Calculated properties

According to r2SCAN+rVV10, the reaction Al-O + NH3 → Al-NH2 + H-O of one molecule with one Al-O bond in amorphous Al3O3N (at one 1.77 Å bond picked as typical, with the attacked Al bonded to 3 O and 1 N, and the leaving O to 3 Al at angles of 112° and 114° to the bond) (remark: this method missed its lab check on reaction energies; a learned potential made the glass; other bonds change too; the search is unsure in glasses with a metal; the attacked bond doesn't fully break) has an energy of the product minus that of the free molecule plus the empty glass of 2.15 eV.
According to HSE06, Ce on In's site in InAl7N8 (Cm) (an ordered alloy) (remark: not checked against measurements) has a zero-phonon line energy E_ZPL for capture of a hole by the defect with charge 0 of 2.63 eV, an E_rel (h⁺ capture at q = 0) of 0.72 eV, a mean phonon energy E_ph for capture of a hole by the 0 charge state of 86 meV, a lower-bound estimate of the Huang–Rhys parameter S for hole trapping in charge state 0 of 8.4, a classical activation energy for non-radiative capture of a hole by the defect with charge 0 of 1.26 eV and a vertical emission energy for radiative hole capture by the 0 state of 1.91 eV.
According to RPBE on rescaled rev-vdW-DF2 geometries, subsurface sulfur occupying an interstitial position in Si-terminated NbSi2(10-12) (S coverage of 1.0 atoms/nm², most favorable site 2.15 to 4.3 Å beneath the surface) (remark: the same calculation in rev-vdW-DF2 missed its lab check on pure metals; metastable, as a structure with a displaced host atom lies over 1 eV lower) has an E_abs(S) relative to gas-phase H2S minus H2 (negative = energetically favorable) of 4.28 eV and an energy with respect to surface-adsorbed S of 5.94 eV.
At the PBEsol on r2SCAN geometries level, a knocked-on nitrogen atom in GaN (P6_3mc) (wurtzite, PKA bonded to 4 Ga, 192-atom supercell at 0 K, launched toward a bonded neighbor about 3° off that bond axis, 3° from the direction to a bonded neighbor, 71° from the c axis, impact parameter 0.1 Å with the Ga atom 1.9 Å ahead, single trajectory at a PKA energy of 29.7 eV) (remark: not checked against measurements) shows a highest potential energy of any trajectory frame, referenced to the ideal crystal of 24.64 eV.
According to transition-state theory on PBEsol, a single hafnium adatom at a close-packed step of V(110) (remark: the same calculation in r2SCAN+rVV10 missed its lab check on barriers) has a per-path rate constant for hopping along the foot of the step at 25 °C of 4.4e+08 s⁻¹, a per-path rate constant for hopping along the foot of the step at 100 °C of 2.3e+09 s⁻¹, a per-path rate constant for hopping along the foot of the step at 250 °C of 1.5e+10 s⁻¹ and a per-path rate constant for hopping along the foot of the step at 400 °C of 4.3e+10 s⁻¹.
According to HSE06, ZnO (wurtzite), Ce content 2.08% of cation sites, compensating cation vacancies 2.08% of cation sites (fully relaxed, single Zn46CeO48 SQS, single domain) (remark: not checked against measurements) has a piezoelectric stress coefficient e33 of 1.17 C m⁻², a piezoelectric stress coefficient e31 of -0.45 C m⁻², a piezoelectric stress coefficient e15 of -0.38 C m⁻² and an e31,f of -0.98 C m⁻².
At the r2SCAN level, a Ga atom (bonded to 5 O; 3.94 Å from the defect) at an O vacancy (charge 0; the missing O was bonded to 3 Ga; nearest metals Ga at 1.6 Å, Ga at 2.0 Å, Ga at 2.1 Å, In at 3.3 Å and Ga at 3.4 Å) in amorphous InGaO_x (In/Ga = 1/2) (remark: not checked against measurements; a learned potential made the glass; includes a lasting rearrangement of the glass; with the core hole its sign may differ) shows an initial-state gallium 1s core-electron binding energy minus its mean value in the film without defects of 0.05 eV and an initial-state Ga 1s core-level shift (CLS) from the same atom's binding energy in the pristine structure of 0.21 eV.
At the ωB97X-D3(BJ) level, the reactant complex of the gas-phase abstraction ZrF4 + GeH3 → ZrF3 + GeH3F (doublet) shows an entropy relative to the separated reactants at 298 K and 1 bar of -117.1 J/(mol K), a Zr–Ge bond length (additional bond between the reactants) of 3.22 angstrom, a Mayer bond order of the additional Zr–Ge bond between the two reactants of 0.20, an overall charge on the first reactant's atoms by Hirshfeld (stockholder) partitioning of -0.16 e and an α minus β electron population on the first reactant's atoms of 0.22.
At the level of a collision-limit estimate on CCSD(T)//PBE0-D3(BJ), the gas-phase reaction GeMe3(Me-amd) → GeMe3 + Me-amd (Me-amd: N,N'-dimethylacetamidinato) (remark: not checked against measurements; the program warned about an electronic state) shows a log₁₀ of the upper-bound high-pressure-limit rate coefficient in s⁻¹ at 200 °C of -17.1, a log₁₀ of the upper-bound high-pressure-limit rate coefficient in s⁻¹ at 300 °C of -10.6 and a log₁₀ of the upper-bound high-pressure-limit rate coefficient in s⁻¹ at 400 °C of -6.0.
According to r2SCAN with a full core hole, an O atom (neighbours Zn at 1.93 Å (which has 4 O), In at 2.07 Å (6 O), In at 2.08 Å (6 O), In at 2.29 Å (6 O)) in amorphous In-Zn oxide (In:Zn = 1:1) (defect-free, quenched sample 7, 1 eV broadening, energy scale calibrated to ZnO's measured peak) (remark: not checked against measurements; a learned potential made the glass) has a σ_peak (O K-edge absorption, 1st of 4 peaks) of 0.73 Mb, an O K-edge XANES peak height (absolute cross section, 2nd of 4 peaks) of 1.16 Mb, an O K-edge NEXAFS cross section at the 3rd of 4 maxima of 0.63 Mb and a maximum cross-section of the 4th of 4 peaks in the O K-edge absorption spectrum of 0.55 Mb.
At the r2SCAN molecular dynamics level, the recoil ejection of Hf from the surface of amorphous HfO2 initially with 6.7 OH per nm², after 3.3 per nm² of the OH were replaced with Cl (Hf kicked along the outward surface normal, bonded by 5 Hf-O and 2 Hf-Cl bonds, 3.39 Å beneath the topmost atom, 1.19 nm² supercell, T = 0 K) (remark: not checked against measurements; a learned potential made the glass) shows an outward translational energy of desorbed HfCl2(OH)2 (estimated, 21.11 eV recoil) of 3.72 eV, an outward translational energy of desorbed HfCl2(OH)2 (estimated, 25.46 eV recoil) of 5.74 eV and an outward translational energy of desorbed HfClO(OH) (estimated, 34.21 eV recoil) of 10.11 eV.
At the HSE06 ΔSCF on r2SCAN+rVV10 geometries level, an F atom (in F3S, which has no bond to the surface; bonded to S; F-S 1.58 Å; one of 2 alike) of reacted SF6 (split into F3S (with no bond to the surface), 2 × F (on In) and F (on P)) on bare InP(110) (coverage 0.68 per nm²) (remark: its lab check passed, but had no case like this; other products may be lower; less sure, as electrons probably drifted into a level that the hole pulls down) shows an E_B(F 1s) (adsorbate-free surface E_vac = 0, calibrated to one experimental line) of 692.92 eV.